At the DFT (r2SCAN) level, Ti2Pd3 (Cmcm) shows a formation energy of -0.63 eV/atom.